First-principles data

transition-state theory on optB88-vdW//r2SCAN+rVV10 gives the reaction [C4H9O3P]H* + MoCl5 → [C4H9O3P]MoCl4* + HCl at a full inhibitor layer of butylphosphonic acid (bound by BuPO3H2 → PC4H10O3* + ½ H2; 5.6 per nm²), less one molecule per cell, on TiN (100), bare (1.78 nm² supercell, gas pressure 10 Pa) (remark: not checked against measurements; an unconfirmed saddle; each molecule is taken to wait as the bound ion; other bonds change too; with estimated vibrations) a log10 of the reverse rate constant in s⁻¹ (400 °C) of 12.1.
transition-state theory on r2SCAN+rVV10 predicts that the reaction C4H11OSi* + H2O → SiMe3(OMe) + OH* at a full inhibitor layer of methoxytrimethylsilane (bound by SiMe3(OMe) → SiC4H11O* + ½ H2; 2.5 per nm²) on bare Ru(0001) (1.57 nm² cell, gas at 10 Pa) (remark: this method missed its lab check on layers' densities and losses; some of the layer's molecules broke further as it was packed) has a log10 of the reverse rate constant in s⁻¹ (250 °C) of 5.9, a Arrhenius activation energy of desorption of the gaseous product (250 °C) of 0.85 eV, a log10 of the prefactor of desorption of the gaseous product in s⁻¹ (250 °C) of 18.4, a log10 of the rate constant of desorption of the gaseous product in s⁻¹ (250 °C) of 10.2 and a log10 of the reaction probability per collision (250 °C) of -6.5.
transition-state theory on optB88-vdW//r2SCAN+rVV10 gives the reaction Hf(NMe2)4 → C8H23HfN4* + H* (by C-H scission; Hf(NMe2)4 = tetrakis(dimethylamido)hafnium) at a full inhibitor layer of 1-hexyne (bound by BuCCH → C6H9* + ½ H2; 5.4 per nm²), less one molecule per cell, on clean W(110) surface (1.48 nm² supercell, gas pressure 10 Pa) (remark: not checked against measurements; a product has no bond to the surface, and might desorb; with estimated vibrations) a log10 of the reverse rate constant in s⁻¹ (250 °C) of 4.0.